Calculated properties

Compound & Space group & Theory & Lattice parameter along the a axis [Å] & Cell length b [Å] & c-axis lattice parameter [Å] \\
\hline
In$_4$NP$_3$ & Pmm2 & DFT (r2SCAN) & 4.007 & 8.098 & 5.626 \\